HSE06 predicts that a pair made of yttrium substituting for hafnium and magnesium substituting for hafnium in o-hafnium oxide (Pca21) (in its lowest form at each charge) (remark: the pair may not be bound; not checked against measurements) has a lowest principal value of the elastic dipole (positive if it expands the crystal) (charge -3, Fermi level at the valence band top) of 8.1 eV, a middle principal value of the elastic dipole (positive if it expands the crystal) (charge -3, Fermi level at the valence band top) of 17.3 eV and a highest principal value of the elastic dipole (positive if it expands the crystal) (charge -3, Fermi level at the valence band top) of 19.8 eV.
DD-r2SCAN gives a pair made of sulfur substituting for oxygen and germanium substituting for silicon in α-quartz silica (P3221) (in its lowest form at each charge) (remark: not checked against measurements) a lowest principal value of the elastic dipole (positive if it expands the crystal) (charge 0) of 1.8 eV, a middle principal value of the elastic dipole (positive if it expands the crystal) (charge 0) of 4.2 eV and a highest principal value of the elastic dipole (positive if it expands the crystal) (charge 0) of 10.9 eV.
DD-r2SCAN predicts that a pair made of a native nitrogen interstitial and manganese substituting for gallium in α-gallium nitride (in its lowest form at each charge) (remark: not checked against measurements) has a lowest principal value of the elastic dipole (positive if it expands the crystal) (charge +1, Fermi level at the valence band top) of 5.1 eV, a middle principal value of the elastic dipole (positive if it expands the crystal) (charge +1, Fermi level at the valence band top) of 14.9 eV and a highest principal value of the elastic dipole (positive if it expands the crystal) (charge +1, Fermi level at the valence band top) of 22.0 eV.
r²SCAN gives cadmium substituting for germanium in argutite (germanium dioxide) (in its lowest form at each charge) (remark: the supercell may bias an open shell's anisotropy; not checked against measurements) a lowest principal value of the elastic dipole (positive if it expands the crystal) (charge 0) of 11.6 eV, a middle principal value of the elastic dipole (positive if it expands the crystal) (charge 0) of 17.0 eV and a highest principal value of the elastic dipole (positive if it expands the crystal) (charge 0) of 22.6 eV.
DD-r2SCAN predicts that a pair made of a native oxygen interstitial and tantalum substituting for zirconium in m-zirconia (in its lowest form at each charge) (remark: not checked against measurements) has a lowest principal value of the elastic dipole (positive if it expands the crystal) (charge -1, Fermi level at the valence band top) of -8.1 eV, a middle principal value of the elastic dipole (positive if it expands the crystal) (charge -1, Fermi level at the valence band top) of -5.8 eV and a highest principal value of the elastic dipole (positive if it expands the crystal) (charge -1, Fermi level at the valence band top) of 3.4 eV.
DD-r2SCAN predicts that a pair made of scandium substituting for silicon and chlorine substituting for carbon in 4H-silicon carbide (P63mc) (in its lowest form at each charge) (remark: not checked against measurements) has a lowest principal value of the elastic dipole (positive if it expands the crystal) (charge +2, Fermi level at the valence band top) of 7.2 eV, a middle principal value of the elastic dipole (positive if it expands the crystal) (charge +2, Fermi level at the valence band top) of 37.1 eV and a highest principal value of the elastic dipole (positive if it expands the crystal) (charge +2, Fermi level at the valence band top) of 37.1 eV.
HSE06 gives Au on Sn's site in rutile SnO2 (P42/mnm) (in its lowest form at each charge) (remark: the supercell may bias an open shell's anisotropy; not checked against measurements) a lowest principal value of the elastic dipole (positive if it expands the crystal) (charge 0) of -4.2 eV, a middle principal value of the elastic dipole (positive if it expands the crystal) (charge 0) of -1.4 eV and a highest principal value of the elastic dipole (positive if it expands the crystal) (charge 0) of 6.1 eV.
r²SCAN gives a pair made of a missing selenium atom and indium substituting for zinc in cubic zinc selenide (in its lowest form at each charge) (remark: not checked against measurements) a lowest principal value of the elastic dipole (positive if it expands the crystal) (charge -1, Fermi level at the valence band top) of -9.5 eV, a middle principal value of the elastic dipole (positive if it expands the crystal) (charge -1, Fermi level at the valence band top) of -8.5 eV and a highest principal value of the elastic dipole (positive if it expands the crystal) (charge -1, Fermi level at the valence band top) of -1.4 eV.
HSE06 predicts that a pair made of yttrium substituting for zirconium and tantalum substituting for hafnium in HZO (HfZrO4) (Pc) (an ordered alloy, in its lowest form at each charge) (remark: the supercell may bias an open shell's anisotropy; not checked against measurements) has a lowest principal value of the elastic dipole (positive if it expands the crystal) (charge -1, Fermi level at the valence band top) of 2.5 eV, a middle principal value of the elastic dipole (positive if it expands the crystal) (charge -1, Fermi level at the valence band top) of 8.5 eV and a highest principal value of the elastic dipole (positive if it expands the crystal) (charge -1, Fermi level at the valence band top) of 10.4 eV.
r²SCAN gives the tellurium–vacancy pair in diamond cubic silicon (Fd-3m) (in its lowest form at each charge) (remark: the spin is unsure) a lowest principal value of the elastic dipole (positive if it expands the crystal) (charge 0) of -3.6 eV, a middle principal value of the elastic dipole (positive if it expands the crystal) (charge 0) of -3.6 eV and a highest principal value of the elastic dipole (positive if it expands the crystal) (charge 0) of 1.8 eV.
DD-r2SCAN gives a pair made of an interstitial oxygen atom and a substitutional sulfur atom in diamond-cubic germanium (Fd-3m) (in its lowest form at each charge) a lowest principal value of the elastic dipole (positive if it expands the crystal) (charge 0) of -1.4 eV, a middle principal value of the elastic dipole (positive if it expands the crystal) (charge 0) of 6.7 eV and a highest principal value of the elastic dipole (positive if it expands the crystal) (charge 0) of 16.5 eV.
HSE06 predicts that a pair made of oxygen substituting for phosphorus and magnesium substituting for gallium in 3C-gallium phosphide (in its lowest form at each charge) (remark: not checked against measurements) has a lowest principal value of the elastic dipole (positive if it expands the crystal) (charge -2, Fermi level at the valence band top) of -10.2 eV, a middle principal value of the elastic dipole (positive if it expands the crystal) (charge -2, Fermi level at the valence band top) of -8.9 eV and a highest principal value of the elastic dipole (positive if it expands the crystal) (charge -2, Fermi level at the valence band top) of 4.5 eV.
HSE06 predicts that Y on Ca's site next to a vacancy of Ca in CaF2 (Fm-3m) (in its lowest form at each charge) (remark: the supercell may bias an open shell's anisotropy; not checked against measurements) has a lowest principal value of the elastic dipole (positive if it expands the crystal) (charge 0) of -0.1 eV, a middle principal value of the elastic dipole (positive if it expands the crystal) (charge 0) of 4.8 eV and a highest principal value of the elastic dipole (positive if it expands the crystal) (charge 0) of 5.0 eV.
r²SCAN predicts that interstitial N in zinc-blende InP (F-43m) (in the lowest form on its migration path) (remark: a rival form or path lies close; this method missed its lab check) has a lowest principal value of the elastic dipole (positive if it expands the crystal) (charge +1, Fermi level at the valence band top) of 2.0 eV, a middle principal value of the elastic dipole (positive if it expands the crystal) (charge +1, Fermi level at the valence band top) of 8.0 eV and a highest principal value of the elastic dipole (positive if it expands the crystal) (charge +1, Fermi level at the valence band top) of 9.9 eV.
DD-r2SCAN predicts that a pair made of a missing oxygen atom and nitrogen substituting for oxygen in zircon-type hafnium silicate (in its lowest form at each charge) (remark: not checked against measurements) has a lowest principal value of the elastic dipole (positive if it expands the crystal) (charge +1, Fermi level at the valence band top) of -2.1 eV, a middle principal value of the elastic dipole (positive if it expands the crystal) (charge +1, Fermi level at the valence band top) of 1.3 eV and a highest principal value of the elastic dipole (positive if it expands the crystal) (charge +1, Fermi level at the valence band top) of 11.9 eV.
r²SCAN predicts that an interstitial gallium atom in zircon-type ZrSiO4 (in the lowest form on its migration path) (remark: not checked against measurements) has a lowest principal value of the elastic dipole (positive if it expands the crystal) (charge +3, Fermi level at the valence band top) of 11.7 eV, a middle principal value of the elastic dipole (positive if it expands the crystal) (charge +3, Fermi level at the valence band top) of 12.0 eV and a highest principal value of the elastic dipole (positive if it expands the crystal) (charge +3, Fermi level at the valence band top) of 21.9 eV.
r²SCAN gives a pair made of an interstitial hydrogen atom and a missing cadmium atom in cubic cadmium telluride (in its lowest form at each charge) (remark: not checked against measurements) a lowest principal value of the elastic dipole (positive if it expands the crystal) (charge +1, Fermi level at the valence band top) of -0.4 eV, a middle principal value of the elastic dipole (positive if it expands the crystal) (charge +1, Fermi level at the valence band top) of 2.1 eV and a highest principal value of the elastic dipole (positive if it expands the crystal) (charge +1, Fermi level at the valence band top) of 4.8 eV.
HSE06 gives an interstitial hafnium atom in corundum (alumina) (in the lowest form on its migration path) (remark: not checked against measurements) a lowest principal value of the elastic dipole (positive if it expands the crystal) (charge +2, Fermi level at the valence band top) of 36.2 eV, a middle principal value of the elastic dipole (positive if it expands the crystal) (charge +2, Fermi level at the valence band top) of 36.2 eV and a highest principal value of the elastic dipole (positive if it expands the crystal) (charge +2, Fermi level at the valence band top) of 63.0 eV.
HSE06 gives a pair made of nitrogen substituting for oxygen and molybdenum substituting for indium in c-indium oxide (in its lowest form at each charge) (remark: not checked against measurements) a lowest principal value of the elastic dipole (positive if it expands the crystal) (charge +2, Fermi level at the valence band top) of -3.3 eV, a middle principal value of the elastic dipole (positive if it expands the crystal) (charge +2, Fermi level at the valence band top) of -2.7 eV and a highest principal value of the elastic dipole (positive if it expands the crystal) (charge +2, Fermi level at the valence band top) of 1.0 eV.
r²SCAN predicts that a pair made of a substitutional nitrogen atom and a substitutional aluminum atom in cubic carbon (C) (Fd-3m) (in its lowest form at each charge) has a lowest principal value of the elastic dipole (positive if it expands the crystal) (charge +1, Fermi level at the valence band top) of 22.4 eV, a middle principal value of the elastic dipole (positive if it expands the crystal) (charge +1, Fermi level at the valence band top) of 28.0 eV and a highest principal value of the elastic dipole (positive if it expands the crystal) (charge +1, Fermi level at the valence band top) of 30.6 eV.
r²SCAN predicts that a pair made of a missing boron atom and silicon substituting for arsenic in c-boron arsenide (in its lowest form at each charge) (remark: not checked against measurements) has a lowest principal value of the elastic dipole (positive if it expands the crystal) (charge -2, Fermi level at the valence band top) of -16.2 eV, a middle principal value of the elastic dipole (positive if it expands the crystal) (charge -2, Fermi level at the valence band top) of 2.4 eV and a highest principal value of the elastic dipole (positive if it expands the crystal) (charge -2, Fermi level at the valence band top) of 2.4 eV.
HSE06 gives a pair made of a missing scandium atom and zinc substituting for scandium in C-type scandium oxide (in the lowest form on its migration path) (remark: the pair may not be bound; a rival form or path lies close; not checked against measurements) a lowest principal value of the elastic dipole (positive if it expands the crystal) (charge -4, Fermi level at the valence band top) of 11.9 eV, a middle principal value of the elastic dipole (positive if it expands the crystal) (charge -4, Fermi level at the valence band top) of 12.9 eV and a highest principal value of the elastic dipole (positive if it expands the crystal) (charge -4, Fermi level at the valence band top) of 19.8 eV.
r²SCAN predicts that a pair made of a missing antimony atom and a gallium-on-antimony antisite in gallium antimonide-I (in its lowest form at each charge) (remark: not checked against measurements) has a lowest principal value of the elastic dipole (positive if it expands the crystal) (charge -1, Fermi level at the valence band top) of -15.3 eV, a middle principal value of the elastic dipole (positive if it expands the crystal) (charge -1, Fermi level at the valence band top) of -5.7 eV and a highest principal value of the elastic dipole (positive if it expands the crystal) (charge -1, Fermi level at the valence band top) of -3.8 eV.
HSE06 gives an indium-on-arsenic antisite in CuAu-I ordered GaInAs2 (an ordered alloy, in its lowest form at each charge) (remark: not checked against measurements) a lowest principal value of the elastic dipole (positive if it expands the crystal) (charge 0) of -7.2 eV, a middle principal value of the elastic dipole (positive if it expands the crystal) (charge 0) of 9.2 eV and a highest principal value of the elastic dipole (positive if it expands the crystal) (charge 0) of 11.5 eV.
HSE06 gives bromine substituting for oxygen in wurtzite zinc oxide (P63mc) (in its lowest form at each charge) (remark: not checked against measurements) a lowest principal value of the elastic dipole (positive if it expands the crystal) (charge +1, Fermi level at the valence band top) of 15.5 eV, a middle principal value of the elastic dipole (positive if it expands the crystal) (charge +1, Fermi level at the valence band top) of 16.5 eV and a highest principal value of the elastic dipole (positive if it expands the crystal) (charge +1, Fermi level at the valence band top) of 16.5 eV.
HSE06 gives S on N's site next to S on N's site in wurtzite AlN (P63mc) (in its lowest form at each charge) (remark: the pair may not be bound; not checked against measurements) a lowest principal value of the elastic dipole (positive if it expands the crystal) (charge +1, Fermi level at the valence band top) of 31.0 eV, a middle principal value of the elastic dipole (positive if it expands the crystal) (charge +1, Fermi level at the valence band top) of 31.0 eV and a highest principal value of the elastic dipole (positive if it expands the crystal) (charge +1, Fermi level at the valence band top) of 42.2 eV.
r²SCAN gives a pair made of an interstitial hydrogen atom and aluminum substituting for zinc in cubic zinc telluride (in its lowest form at each charge) (remark: not checked against measurements) a lowest principal value of the elastic dipole (positive if it expands the crystal) (charge 0) of 0.3 eV, a middle principal value of the elastic dipole (positive if it expands the crystal) (charge 0) of 2.1 eV and a highest principal value of the elastic dipole (positive if it expands the crystal) (charge 0) of 2.1 eV.
RPBE gives a pair made of a single vacancy and a substitutional vanadium atom in bcc tantalum (in the lowest form on its migration path) (remark: a rival form or path lies close; the same calculation in PBEsol missed its lab check) a lowest principal value of the elastic dipole (positive if it expands the crystal) of -15.0 eV, a middle principal value of the elastic dipole (positive if it expands the crystal) of -15.0 eV and a highest principal value of the elastic dipole (positive if it expands the crystal) of -14.8 eV.
HSE06 predicts that a pair made of an interstitial hydrogen atom and strontium substituting for lanthanum in rhombohedral perovskite lanthanum aluminate (in its lowest form at each charge) (remark: rough, as the host's stress is far from linear; depends on the cell's size; not checked against measurements) has a lowest principal value of the elastic dipole (positive if it expands the crystal) (charge 0) of -9.0 eV, a middle principal value of the elastic dipole (positive if it expands the crystal) (charge 0) of 2.6 eV and a highest principal value of the elastic dipole (positive if it expands the crystal) (charge 0) of 19.0 eV.
r²SCAN gives F on O's site next to Ge on Y's site in cubic Y2O3 (Ia-3) (in its lowest form at each charge) (remark: not checked against measurements) a lowest principal value of the elastic dipole (positive if it expands the crystal) (charge 0) of 3.0 eV, a middle principal value of the elastic dipole (positive if it expands the crystal) (charge 0) of 3.7 eV and a highest principal value of the elastic dipole (positive if it expands the crystal) (charge 0) of 6.8 eV.
HSE06 predicts that Mg on Cu's site next to a vacancy of O in Cu2O (Pn-3m) (in its lowest form at each charge) (remark: not checked against measurements) has a lowest principal value of the elastic dipole (positive if it expands the crystal) (charge -1, Fermi level at the valence band top) of -23.3 eV, a middle principal value of the elastic dipole (positive if it expands the crystal) (charge -1, Fermi level at the valence band top) of -17.3 eV and a highest principal value of the elastic dipole (positive if it expands the crystal) (charge -1, Fermi level at the valence band top) of -12.1 eV.
DD-r2SCAN gives Ni on Al's site in zinc-blende AlAs (F-43m) (in its lowest form at each charge) (remark: not checked against measurements) a lowest principal value of the elastic dipole (positive if it expands the crystal) (charge -1, Fermi level at the valence band top) of -2.2 eV, a middle principal value of the elastic dipole (positive if it expands the crystal) (charge -1, Fermi level at the valence band top) of -2.2 eV and a highest principal value of the elastic dipole (positive if it expands the crystal) (charge -1, Fermi level at the valence band top) of 1.4 eV.